Calculated properties

1. CoNiPd2 (P-6m2): DFT-LDA magnetic moment 0.81 μB/atom
2. CrCu2Ag2Te4 (C2/m, No. 12), in the unit cell of Na2Cu2CrTe4: hybrid DFT (HSE06) magnetic moment 0.30 μB/atom
3. Mn4SiC2As (P-6m2): DFT-LDA (remark: not the ground state) magnetic moment 0.63 μB/atom
4. Zn2Fe2LaC (P4/mmm, No. 123), in the unit cell of LaRu2Zn2C: hybrid DFT (HSE06) magnetic moment 0.88 μB/atom